| formula | space group | case | functional | remark | result |
|---|---|---|---|---|---|
| Sc4Ga2CN | P-3m1 | - | optB88-vdW | - | near-Fermi-level density of states (DOS, window half-width ≈ 0.4 eV) 0.528 states/eV per atom |
| Ti3VTe8 | R-3m | neutral nitrogen interstitial (N_i), 24 atoms per supercell | GAM | - | near-Fermi-level density of states (DOS, window half-width ≈ 0.4 eV) 0.567 states/eV per atom; spin polarisation in the vicinity of the Fermi level 24.93 %; total magnetic moment per cell 2.514 μ_B; max. atomic spin moment ms 1.743 μ_B |
| TaPd2 | Immm | tin atom occupying a palladium lattice site (Sn_Pd), 1-in-18 replacement | AM05 | - | near-Fermi-level density of states (DOS, window half-width ≈ 0.4 eV) 0.542 states/eV per atom |
| D022 TaPd3 | I4/mmm | Sn substituting for Ta, 20% Sn | SCAN+rVV10 | - | near-Fermi-level density of states (DOS, window half-width ≈ 0.4 eV) 0.384 states/eV per atom |
| NiGa5 | I4/mcm | copper atom occupying a nickel lattice site (Cu_Ni), 1-in-4 replacement | HSE06 | doubtful | near-Fermi-level density of states (DOS, window half-width ≈ 0.4 eV) 0.194 states/eV per atom |
| Ca9Mg9Pd16Au2Si18 | P1 | intermediate defect pair | r²SCAN | - | near-Fermi-level density of states (DOS, window half-width ≈ 0.4 eV) 0.389 states/eV per atom |
| Fe6GaGe | P-6m2 | neutral nitrogen interstitial (N_i), 24 atoms per supercell | vdW-DF-cx | - | near-Fermi-level density of states (DOS, window half-width ≈ 0.4 eV) 0.882 states/eV per atom; spin polarisation in the vicinity of the Fermi level -28.06 %; total magnetic moment per cell 36.13 μ_B; max. atomic spin moment ms 2.246 μ_B |
| In2ZnN | Cmcm | - | r²SCAN | - | near-Fermi-level density of states (DOS, window half-width ≈ 0.4 eV) 0.222 states/eV per atom |
| Ir4Si5 | P21/m | - | GGA-PBEsol | - | near-Fermi-level density of states (DOS, window half-width ≈ 0.4 eV) 0.203 states/eV per atom |
| YbPd2 | Fd-3m | - | GGA-PBEsol | doubtful: two programs disagree under PBEsol | near-Fermi-level density of states (DOS, window half-width ≈ 0.4 eV) 5.261 states/eV per atom |
| Hf4SiP | P4/mcc | vanadium atom occupying a hafnium lattice site, 1-in-16 replacement | HSE06 | - | near-Fermi-level density of states (DOS, window half-width ≈ 0.4 eV) 0.339 states/eV per atom |
| Pt2NiCuAl6 | Cm | - | HISS | - | near-Fermi-level density of states (DOS, window half-width ≈ 0.4 eV) 0.155 states/eV per atom |